{"formula": "Sr₂HfSnO₆ (1 0 0)", "sg": "I4/m, no. 87", "case": "8.5 Å thin film", "xc": "PBE", "IP [eV]": 6.0}
{"formula": "antifluorite lithium telluride (1 1 1)", "case": "11.3 Å thin film", "xc": "HSE06@PBE", "calculated Eg [eV]": 3.5}
{"formula": "HfTaN₂ (11-20)", "sg": "P-6m2, no. 187", "case": "4.5 Å thin film", "xc": "r2SCAN", "surface energy γ [J m-2]": 2.5}
{"formula": "lead bromide", "sg": "Cmce, no. 64", "case": "2D sheet, 3L", "xc": "LDA", "electron affinity (EA) [eV]": 4.7}
{"formula": "RhIrO4", "sg": "Cmmm", "case": "(100) surface, 6.4 Å film", "xc": "MACE-MPA-0 (machine-learned potential)", "surface energy γ [J m-2]": 1.2}
{"formula": "BiSb3Te6", "sg": "Cm", "case": "neutral Te vacancy (site 1 of 6), 30-atom cell", "xc": "r²SCAN+rVV10", "calculated energy gap between occupied and unoccupied states [eV]": 0.047}
{"formula": "MnFeCo2", "sg": "Immm", "case": "(010) surface, 6.1 Å film", "xc": "PBEsol", "net magnetic moment μ [Bohr magnetons per atom]": 2.4}
{"formula": "NiBrI", "sg": "R3m, no. 160", "case": "neutral native iodine interstitial (Iᵢ), 24 atoms per supercell", "xc": "rev-vdW-DF2", "remark": "doubtful: the moment doesn't fit the electron count, so bands are partly filled on this k-mesh", "calculated energy gap between occupied and unoccupied states [eV]": 0.000}
{"formula": "PbF4", "sg": "I4/mmm", "case": "sheet, 1 layer", "xc": "PBE+D3", "conduction-band effective mass [m_e]": 1.05}
{"formula": "In₃P₂As", "sg": "I-4m2, no. 119", "case": "neutral native phosphorus interstitial (Pᵢ), 30 atoms per supercell", "xc": "HSE06", "calculated largest eigenvalue gap in the neighborhood of the Fermi level [eV]": 0.827, "calculated energy gap between occupied and unoccupied states [eV]": 0.827, "total magnetization of the cell [μ_B]": 1, "largest on-site spin moment [μ_B]": 0.173}
{"formula": "RbNaLi₂O₂ (1 0 0)", "sg": "Pmn2₁, no. 31", "case": "6.9 Å thin film", "xc": "PBEsol", "IP [eV]": 3.0}
{"formula": "LiHg₃", "case": "slab cut parallel to the (0001) plane, approximately 7 Å thick, with Zn on the outermost Hg sites", "xc": "PBEsol", "remark": "doubtful", "density of states within about 0.2 eV of the Fermi energy [states/eV per atom]": 0.461}